DFT results

LAK on r2SCAN geometries run on amorphous-phase InGaZnO4, O atom (bonded to 1 Ga and 3 Zn; 3.40 Å from the defect) at an O vacancy holding one H (charge -1; as H on metal; the missing O was bonded to 3 In and 1 Zn; nearest metals In at 2.1 Å, In at 2.1 Å, In at 2.4 Å, Zn at 2.4 Å and Zn at 3.0 Å) (remark: such values missed their lab check; a learned potential made the glass; it may ionize in a larger cell; metals trap two of the electrons, and in HSE06 such forms are almost never as stable as charge +1) finished: ¹⁷O quadrupolar coupling constant C_Q = -2.00 MHz
LAK on r2SCAN geometries run on amorphous In-Ga oxide (In:Ga = 1:2), O atom (bonded to 2 In and 2 Ga at 1.85 to 2.37 Å), defect-free, quenched sample 3 (remark: such values missed their lab check; a learned potential made the glass; the sign means little, as η is near 1) finished: ¹⁷O quadrupolar coupling constant C_Q = 1.63 MHz
HSE06 on r2SCAN geometries run on a-InGaO (In:Ga = 1:5), O atom (bonded to 3 Ga; 2.65 Å from the defect) at an O vacancy (charge 0; the missing O was bonded to 3 Ga; nearest metals Ga at 1.4 Å, Ga at 1.7 Å, Ga at 2.1 Å, Ga at 3.1 Å and Ga at 3.6 Å) (remark: such values missed their lab check; a learned potential made the glass) finished: ¹⁷O quadrupolar coupling constant C_Q = 3.98 MHz
HSE06 on r2SCAN geometries run on In-Ga-Zn oxide (amorphous, 2:3:1 metal atomic ratio), O atom (bonded to 3 In and 1 Zn; 2.91 Å from the defect) at an O vacancy holding two H (charge +2; as one H on metal and a hydroxyl; the missing O was bonded to 1 In and 2 Ga; nearest metals Ga at 1.9 Å, In at 2.1 Å, Ga at 2.5 Å, In at 3.1 Å and Ga at 3.5 Å) (remark: such values missed their lab check; a learned potential made the glass) finished: ¹⁷O quadrupolar coupling constant C_Q = -2.35 MHz